Computed values

the reaction CH3C(CH3)N* → CH3C(CH2)N* + H* on Si-terminated Mo3Si(110)
functional: harmonic transition-state theory on rev-vdW-DF2
remark: this method missed its lab check on barriers
base-10 logarithm of the forward reaction rate constant in s⁻¹ at 200 °C: 2.8
base-10 logarithm of the forward reaction rate constant in s⁻¹ at 300 °C: 4.4
base-10 logarithm of the forward reaction rate constant in s⁻¹ at 400 °C: 5.6
lg(k$_{rev}$/s⁻¹) at 300 °C, site-normalised, unit coverages: 6.9

the reaction CH2CCH2* → CH2CCH* + H* on Si-terminated MnP-type RhSi(011) (axes b < a < c)
functional: harmonic transition-state theory on rev-vdW-DF2
remark: this method missed its lab check on barriers
base-10 logarithm of the forward reaction rate constant in s⁻¹ at 200 °C: 3.2
base-10 logarithm of the forward reaction rate constant in s⁻¹ at 300 °C: 5.0
base-10 logarithm of the forward reaction rate constant in s⁻¹ at 400 °C: 6.2
lg(k$_{rev}$/s⁻¹) at 300 °C, site-normalised, unit coverages: 7.5
log10 of the reaction probability per gas-surface collision at 300 °C: 0.0

splitting of SiH$_2$OC(CH$_3$)(CHC(CH$_3$)(O))* on Rh(211) into co-product adsorbates acetylacetonate (acac*) and SiH$_2$*, acac: acetylacetonate
functional: harmonic transition-state theory on optB88-vdW//rev-vdW-DF2
remark: the same calculation in rev-vdW-DF2 missed its lab check on barriers; the barrier may be too low, as DFT didn't follow the whole path
base-10 logarithm of the forward reaction rate constant in s⁻¹ at 200 °C: 6.0
base-10 logarithm of the forward reaction rate constant in s⁻¹ at 300 °C: 7.4
base-10 logarithm of the forward reaction rate constant in s⁻¹ at 400 °C: 8.4
lg(k$_{rev}$/s⁻¹) at 300 °C, site-normalised, unit coverages: 6.7

the reaction CCHCO* → CHC* + CO* on Co(0001)
functional: harmonic transition-state theory on r2SCAN+rVV10//rev-vdW-DF2
remark: the same calculation in rev-vdW-DF2 missed its lab check on barriers
base-10 logarithm of the forward reaction rate constant in s⁻¹ at 200 °C: 9.3
base-10 logarithm of the forward reaction rate constant in s⁻¹ at 300 °C: 10.1
base-10 logarithm of the forward reaction rate constant in s⁻¹ at 400 °C: 10.7
lg(k$_{rev}$/s⁻¹) at 300 °C, site-normalised, unit coverages: 0.6

dissociation of adsorbed N2H4 into 2 adsorbed NH2 on Mo(110) at a Br precoverage of 6.2 nm⁻², slab cell with a surface area of 1.12 nm²
functional: harmonic transition-state theory on RPBE//rev-vdW-DF2
base-10 logarithm of the forward reaction rate constant in s⁻¹ at 200 °C: 7.9
base-10 logarithm of the forward reaction rate constant in s⁻¹ at 300 °C: 8.9
base-10 logarithm of the forward reaction rate constant in s⁻¹ at 400 °C: 9.6
lg(k$_{rev}$/s⁻¹) at 300 °C, site-normalised, unit coverages: -13.4

reaction Ni(tmeda)Cl* + AlH3Cl* → NiH(tmeda)Cl* + AlH2Cl* on Al/Ni-terminated NiAl(110), tmeda: tetramethylethylenediamine
functional: harmonic transition-state theory on RPBE//rev-vdW-DF2
remark: the path may rise further; only an estimate, as no saddle converged; further bonds break past the saddle
log10 of the forward rate constant in s⁻¹ at 200 °C, per site at unit coverages: -8.2
log10 of the forward rate constant in s⁻¹ at 300 °C, per site at unit coverages: -4.4
log10 of the forward rate constant in s⁻¹ at 400 °C, per site at unit coverages: -1.7
lg(k$_{rev}$/s⁻¹) at 300 °C, site-normalised, unit coverages: -7.5

cleavage of chlorine from surface-bound SiCl$_2$I$_2$, with SiClI$_2$ and Cl both staying adsorbed, on NbSi$_2$(10$\bar{1}$2) terminated by silicon
functional: harmonic transition-state theory on r2SCAN+rVV10//rev-vdW-DF2
remark: the same calculation in rev-vdW-DF2 missed its lab check on barriers; only an estimate, as no saddle converged
base-10 logarithm of the forward reaction rate constant in s⁻¹ at 200 °C: 9.5
base-10 logarithm of the forward reaction rate constant in s⁻¹ at 300 °C: 10.0
base-10 logarithm of the forward reaction rate constant in s⁻¹ at 400 °C: 10.4
lg(k$_{rev}$/s⁻¹) at 300 °C, site-normalised, unit coverages: -2.3
log10 of the reaction probability per gas-surface collision at 300 °C: -1.6

elementary step Co(CH$_2$CHCH$_2$)(CO)$_3$* → Co(CO)$_3$* + CH$_2$CHCH$_2$* on CoAl(110) with mixed Al/Co termination
functional: harmonic transition-state theory on optB88-vdW//rev-vdW-DF2
remark: the same calculation in rev-vdW-DF2 missed its lab check on barriers; the program warned about an electronic state
base-10 logarithm of the forward reaction rate constant in s⁻¹ at 200 °C: 9.1
base-10 logarithm of the forward reaction rate constant in s⁻¹ at 300 °C: 9.9
base-10 logarithm of the forward reaction rate constant in s⁻¹ at 400 °C: 10.5
lg(k$_{rev}$/s⁻¹) at 300 °C, site-normalised, unit coverages: -15.9
log10 of the reaction probability per gas-surface collision at 300 °C: -3.1

reaction Si(CH3)(OC(CF3)(CHC(CF3)(O)))* → hfac* + SiCH3* on Ir(111), hfac: hexafluoroacetylacetonate
functional: harmonic transition-state theory on RPBE//rev-vdW-DF2
base-10 logarithm of the forward reaction rate constant in s⁻¹ at 200 °C: 10.2
base-10 logarithm of the forward reaction rate constant in s⁻¹ at 300 °C: 10.8
base-10 logarithm of the forward reaction rate constant in s⁻¹ at 400 °C: 11.2
lg(k$_{rev}$/s⁻¹) at 300 °C, site-normalised, unit coverages: 10.9

reaction Ni(iPr-dad)* → Ni* + iPr-dad* on Si-terminated NiSi2(111), iPr-dad: 1,4-diisopropyl-1,4-diazabutadiene
functional: harmonic transition-state theory on optB88-vdW//rev-vdW-DF2
remark: the same calculation in rev-vdW-DF2 missed its lab check on barriers; the saddle has no imaginary mode on a rigid slab; the barrier may be too low, as DFT didn't follow the whole path
base-10 logarithm of the forward reaction rate constant in s⁻¹ at 200 °C: 6.3
base-10 logarithm of the forward reaction rate constant in s⁻¹ at 300 °C: 7.4
base-10 logarithm of the forward reaction rate constant in s⁻¹ at 400 °C: 8.1
lg(k$_{rev}$/s⁻¹) at 300 °C, site-normalised, unit coverages: 3.6

the reaction Ti(N(CH3)2)2(C2H5)Cl* → Ti(N(CH3)2)2(C2H4)Cl* + H* on Al-terminated Al3Ti(110)
functional: harmonic transition-state theory on rev-vdW-DF2
remark: this method missed its lab check on barriers; further bonds break past the saddle
base-10 logarithm of the forward reaction rate constant in s⁻¹ at 200 °C: 8.0
base-10 logarithm of the forward reaction rate constant in s⁻¹ at 300 °C: 8.8
base-10 logarithm of the forward reaction rate constant in s⁻¹ at 400 °C: 9.4
lg(k$_{rev}$/s⁻¹) at 300 °C, site-normalised, unit coverages: 11.8

surface reaction Ru(PF$_3$)$_4$_ads → Ru(PF$_3$)$_3$_ads + PF$_3$_ads over Ru(0001)
functional: harmonic transition-state theory on r2SCAN+rVV10//rev-vdW-DF2
remark: the same calculation in rev-vdW-DF2 missed its lab check on barriers; the saddle has no imaginary mode on a rigid slab
base-10 logarithm of the forward reaction rate constant in s⁻¹ at 200 °C: 12.0
base-10 logarithm of the forward reaction rate constant in s⁻¹ at 300 °C: 12.1
base-10 logarithm of the forward reaction rate constant in s⁻¹ at 400 °C: 12.1
lg(k$_{rev}$/s⁻¹) at 300 °C, site-normalised, unit coverages: 0.4

SiCl$_2$OC(CH$_3$)(CHC(CH$_3$)(O))(ads) → SiClOC(CH$_3$)(CHC(CH$_3$)(O))(ads) + Cl(ads) on CoSi(100) (Co/Si-terminated)
functional: harmonic transition-state theory on optB88-vdW//rev-vdW-DF2
remark: the same calculation in rev-vdW-DF2 missed its lab check on barriers
base-10 logarithm of the forward reaction rate constant in s⁻¹ at 200 °C: 9.0
base-10 logarithm of the forward reaction rate constant in s⁻¹ at 300 °C: 9.7
base-10 logarithm of the forward reaction rate constant in s⁻¹ at 400 °C: 10.2
lg(k$_{rev}$/s⁻¹) at 300 °C, site-normalised, unit coverages: 12.9

TiHNF* decomposition to TiHF* + N* on the mixed N–Ti termination of TiN(100)
functional: harmonic transition-state theory on r2SCAN+rVV10//rev-vdW-DF2
remark: the same calculation in rev-vdW-DF2 missed its lab check on barriers
base-10 logarithm of the forward reaction rate constant in s⁻¹ at 200 °C: -19.6
base-10 logarithm of the forward reaction rate constant in s⁻¹ at 300 °C: -13.9
base-10 logarithm of the forward reaction rate constant in s⁻¹ at 400 °C: -9.9
lg(k$_{rev}$/s⁻¹) at 300 °C, site-normalised, unit coverages: 11.8

reaction RuCp2* → Ru(Cp)* + (Cp)* on Ru/Si-terminated CsCl-type RuSi(110)
functional: harmonic transition-state theory on r2SCAN+rVV10//rev-vdW-DF2
remark: the same calculation in rev-vdW-DF2 missed its lab check on barriers; the saddle is mainly another motion than the bond's breaking
base-10 logarithm of the forward reaction rate constant in s⁻¹ at 200 °C: -10.0
base-10 logarithm of the forward reaction rate constant in s⁻¹ at 300 °C: -6.0
base-10 logarithm of the forward reaction rate constant in s⁻¹ at 400 °C: -3.2
lg(k$_{rev}$/s⁻¹) at 300 °C, site-normalised, unit coverages: -13.6
log10 of the reaction probability per gas-surface collision at 300 °C: -16.0

cyclo[C(O)CH$_2$CHCHCHCHCH$_2$CH]_ads → cyclo[C(O)CH$_2$CHCHCHCHCHCH]_ads + H_ads at the copper (111) surface
functional: harmonic transition-state theory on rev-vdW-DF2
remark: this method missed its lab check on barriers
base-10 logarithm of the forward reaction rate constant in s⁻¹ at 200 °C: 4.9
base-10 logarithm of the forward reaction rate constant in s⁻¹ at 300 °C: 6.4
base-10 logarithm of the forward reaction rate constant in s⁻¹ at 400 °C: 7.4
lg(k$_{rev}$/s⁻¹) at 300 °C, site-normalised, unit coverages: 5.7

the reaction SiH3N(CH3)2* → N(CH3)2* + SiH3* on Ni-terminated δ-Ni2Si(100) (axes b < a < c)
functional: harmonic transition-state theory on rev-vdW-DF2
remark: this method missed its lab check on barriers; it probably has a faster way to split
base-10 logarithm of the forward reaction rate constant in s⁻¹ at 200 °C: 3.4
base-10 logarithm of the forward reaction rate constant in s⁻¹ at 300 °C: 5.1
base-10 logarithm of the forward reaction rate constant in s⁻¹ at 400 °C: 6.3
lg(k$_{rev}$/s⁻¹) at 300 °C, site-normalised, unit coverages: 2.7
log10 of the reaction probability per gas-surface collision at 300 °C: 0.0

the reaction AlFI2* → AlI2* + F* on Al/Rh-terminated RhAl(110)
functional: harmonic transition-state theory on r2SCAN+rVV10//rev-vdW-DF2
remark: the same calculation in rev-vdW-DF2 missed its lab check on barriers; a bond is so stretched that an adsorbate may be little more than its pieces; only an estimate, as no saddle converged
base-10 logarithm of the forward reaction rate constant in s⁻¹ at 200 °C: -3.4
base-10 logarithm of the forward reaction rate constant in s⁻¹ at 300 °C: -0.6
base-10 logarithm of the forward reaction rate constant in s⁻¹ at 400 °C: 1.3

RuF5* + AlH3* -> AlH3F* + RuF4* on Al-terminated RuAl (100)
functional: harmonic transition-state theory on optB88-vdW//rev-vdW-DF2
remark: the same calculation in rev-vdW-DF2 missed its lab check on barriers
log10 of the forward rate constant in s⁻¹ at 200 °C, per site at unit coverages: 5.4
log10 of the forward rate constant in s⁻¹ at 300 °C, per site at unit coverages: 6.8
log10 of the forward rate constant in s⁻¹ at 400 °C, per site at unit coverages: 7.8
lg(k$_{rev}$/s⁻¹) at 300 °C, site-normalised, unit coverages: -13.3

reaction TaCp2* → Ta(Cp)* + (Cp)* on Si-terminated TaSi2(10-12)
functional: harmonic transition-state theory on RPBE//rev-vdW-DF2
remark: the surface itself rearranges; the barrier may be far too high, as the path may not begin at the reactant's lowest pose
base-10 logarithm of the forward reaction rate constant in s⁻¹ at 200 °C: 7.7
base-10 logarithm of the forward reaction rate constant in s⁻¹ at 300 °C: 8.6
base-10 logarithm of the forward reaction rate constant in s⁻¹ at 400 °C: 9.3
lg(k$_{rev}$/s⁻¹) at 300 °C, site-normalised, unit coverages: -2.8

H-transfer step from adsorbed HCOOH to the Ni(111) surface, HCOOH* → HCOO* + H*
functional: harmonic transition-state theory on rev-vdW-DF2
remark: this method missed its lab check on barriers
base-10 logarithm of the forward reaction rate constant in s⁻¹ at 200 °C: 10.8
base-10 logarithm of the forward reaction rate constant in s⁻¹ at 300 °C: 11.2
base-10 logarithm of the forward reaction rate constant in s⁻¹ at 400 °C: 11.5
lg(k$_{rev}$/s⁻¹) at 300 °C, site-normalised, unit coverages: 5.0
log10 of the reaction probability per gas-surface collision at 300 °C: -0.1

the reaction Ta(NH2)F5* → Ta(NH)F5* + H* on N-terminated ε-TaN(10-11)
functional: harmonic transition-state theory on RPBE//rev-vdW-DF2
remark: a bond is so stretched that an adsorbate may be little more than its pieces; the barrier may be far too high, as the path may not begin at the reactant's lowest pose; further bonds break past the saddle
base-10 logarithm of the forward reaction rate constant in s⁻¹ at 200 °C: 0.8
base-10 logarithm of the forward reaction rate constant in s⁻¹ at 300 °C: 3.1
base-10 logarithm of the forward reaction rate constant in s⁻¹ at 400 °C: 4.8

reaction Ti(N(CH3)2)2(Cp)* → Ti(N(CH3)2)(Cp)* + N(CH3)2* on Si-terminated C54-TiSi2(111)
functional: harmonic transition-state theory on optB88-vdW//rev-vdW-DF2
remark: the same calculation in rev-vdW-DF2 missed its lab check on barriers
base-10 logarithm of the forward reaction rate constant in s⁻¹ at 200 °C: 10.8
base-10 logarithm of the forward reaction rate constant in s⁻¹ at 300 °C: 11.3
base-10 logarithm of the forward reaction rate constant in s⁻¹ at 400 °C: 11.7
lg(k$_{rev}$/s⁻¹) at 300 °C, site-normalised, unit coverages: 5.9

Al(N(CH$_3$)$_2$)2Cl* dissociation to Al(N(CH$_3$)$_2$)Cl* + N(CH$_3$)$_2$* on the Al/Sc termination of Al$_3$Sc(111)
functional: harmonic transition-state theory on RPBE//rev-vdW-DF2
base-10 logarithm of the forward reaction rate constant in s⁻¹ at 200 °C: 5.8
base-10 logarithm of the forward reaction rate constant in s⁻¹ at 300 °C: 7.1
base-10 logarithm of the forward reaction rate constant in s⁻¹ at 400 °C: 8.0
lg(k$_{rev}$/s⁻¹) at 300 °C, site-normalised, unit coverages: 5.6
log10 of the reaction probability per gas-surface collision at 300 °C: -7.8